DFT results

| crystal | symmetry | system | functional | remark | ionization potential [eV] | measured |
|---|---|---|---|---|---|---|
| ScErS₃ | Pnma, orthorhombic | (121) surface plane | r2SCAN | 4f levels left out | 6.2 | - |
| Al₂Si₂O₇ | C2/m, monoclinic | (110) surface plane | r2SCAN | - | 8.2 | - |
| Li2CuAl3Ge6N12 | Pc | (010) surface | r2SCAN | - | 4.8 | - |
| Ta₂MnCu₃Rb₆Se₄S₈ | Fddd, orthorhombic | (001) surface plane | r2SCAN | - | 4.1 | - |
| palladium(II) fluoride (PdF₂) | Pa3̄, cubic | (110) surface plane | r2SCAN | - | 6.0 | - |
| PdP₄F₁₂ | I4̄3m, cubic | (110) surface plane | r2SCAN+rVV10 | - | 6.9 | - |
| BiNaSe₂ | P4₁2₁2, tetragonal | (101) surface plane | r2SCAN | - | 5.0 | - |
| RuTiBiO₆ | P312, trigonal | (0001) surface plane | r2SCAN | - | 5.0 | - |
| Al₂SbAs | Pmn2₁, orthorhombic | (110) surface plane | r2SCAN | - | 5.3 | - |
| HfSiO4 | I41/amd | (100) surface | r2SCAN+rVV10 | - | 7.8 | - |
| Cs3K3Ge4O | P63mc | (11-20) surface | r2SCAN | - | 2.3 | - |
| MgBa₂Se₃ | Pnma, orthorhombic | (210) surface plane | r2SCAN+rVV10 | - | 4.3 | - |
| delafossite copper scandium oxide | R3̄m, rhombohedral | (011̄2) surface plane | r2SCAN | - | 4.8 | - |
| Be₇C₂N₂ | Pmma, orthorhombic | (012) surface plane | r2SCAN | - | 3.9 | - |
| NbCuO₃ | C2/m, monoclinic | (111̄) surface plane | r2SCAN+U | - | 5.8 | - |
| beryllium pyrophosphate (Be₂P₂O₇) | Pnma, orthorhombic | (010) surface plane | r2SCAN | - | 8.1 | - |
| HfCuNaSe₃ | Pnma, orthorhombic | (100) surface plane | r2SCAN | - | 3.5 | - |
| ThBaP₂ | R3̄m, rhombohedral | (101̄4) surface plane | r2SCAN | - | 3.7 | - |
| SnBe₂SiAs₄ | Pc, monoclinic | (010) surface plane | r2SCAN | - | 5.1 | - |
| HfCu₂Ba₂Te₅ | C2/m, monoclinic | (101̄) surface plane | r2SCAN | - | 4.8 | - |
| Ti₅Bi₂O₁₃ | P1̄, triclinic | (203̄) surface plane | r2SCAN+rVV10 | - | 6.2 | - |
| PbNbO3F | P21/c | (100) surface | r2SCAN+rVV10 | - | 7.4 | - |
| germanium arsenide (GeAs) | C2/m, monoclinic | (100) surface plane | r2SCAN | - | 5.4 | - |
| gallium(III) arsenide (GaAs) | - | (110) surface plane | r2SCAN | - | 5.2 | ionisation energy 5.5 eV (zinc blende, single crystal, (110) face, cleaved in UHV) |